DFT results

Crystal, Case, Theory, Remark, Outward kinetic energy left to the SiF2O once it has escaped (estimated after a recoil of 17.77 eV) [eV]
"α-quartz SiO2(0001) with 9.7 geminal silanols per nm², then modified (OH replaced by F: 6.3 per nm²)", "recoil ejection of SiF2 from the surface, SiF2 recoiling as a unit along the outward normal, bound to the surface by 2 Si–O bonds, its Si initially 1.28 Å below the uppermost atom, 1.44 nm² supercell at 0 K", r2SCAN molecular dynamics, "not checked against measurements; may be off, as the trajectory didn't conserve energy well", 0.16